[rev-vdW-DF2] single-layer SnS2 stacked on polar single-layer Ga2Se3 with the α-In2Se3 structure, 1×1 on 1×1 cells, the polar layer strained to fit, as the polar layer's dipole switches from away from SnS2 to toward it (remark: not checked against measurements; rough, as the gap is nearly or fully closed): ΔE per unit area = -0.47 meV/Å^2, shift in CB offset, SnS2 edge minus polar-layer edge = -0.561 eV, shift in mean atomic-site electrostatic potential of SnS2 with respect to that of the polar layer = 0.532 V
[r2SCAN+rVV10] single-layer ZrS2 stacked on polar single-layer Ga2Se3 with the α-In2Se3 structure, 1×1 on 1×1 cells, the polar layer strained to fit, as the polar layer's dipole switches from away from ZrS2 to toward it (remark: not checked against measurements; rough, as the gap is nearly or fully closed): ΔE per unit area = -0.03 meV/Å^2, shift of the ZrS2 valence band maximum relative to that of the polar layer = -0.863 eV, shift in CB offset, ZrS2 edge minus polar-layer edge = -0.847 eV, shift in mean atomic-site electrostatic potential of ZrS2 with respect to that of the polar layer = 0.883 V